DFT results

Formula & Space group & System & Functional & Remark & Result \\
\hline
amorphous SiO$_2$ surface with an OH density of 4.1 nm⁻² & - & inhibitor layer of trimethoxy(phenyl)silane (bound by SiPh(OMe)3 + H* → SiC8H11O2* + CH4O), 1.45 nm² surface unit cell, packing density 0.7 molecules/nm² & r2SCAN+rVV10 & one patch of a glass that a learned potential made; the slab has a lower form; this layer may not form & mean d(Si-O) of the bonds to the surface 1.63 Å; mean fragment charge (Bader) for the largest adsorbed piece of a molecule 0.90 e; inhibitor-induced change in the dipole moment of the cell, relative to the uninhibited surface, positive if its positive end points away from the surface 0.22 e Å \\
monoclinic HfO2 & P21/c & interstitial N, charge +3, C1 symmetry & RPBE at r2SCAN's lattice & - & mean separation of the defect's nitrogen atom from 2 neighbouring oxygen atoms 1.289 Å \\
β-Si3N4(0001) with 6.0 NH2 and 6.0 NH per nm² & - & surface N atom (bonded to H and Si, and to Zr of the adsorbate; accepting an H bond from N; 0.1 Å above the adsorbate-free surface's top heavy atom) beside the adsorbed product of the step N-H* + Zr(NMe2)4 → N-Zr(NMe2)3* + HNMe2, coverage 0.67 per nm² & PBEsol ΔSCF on r2SCAN+rVV10 geometries & its lab check passed, but had no case like this; the product may have lower forms & N 1s BE (vs. E$_{vac}$ of the adsorbate-free surface, one-point calibration to experiment) 400.27 eV; N 1s BE shift from the substrate signal -0.28 eV \\
D022 titanium trialuminide & - & - & r2SCAN+rVV10//rev-vdW-DF2 & - & ΔH$_f$(298 K), harmonic approximation -0.437 eV/atom \\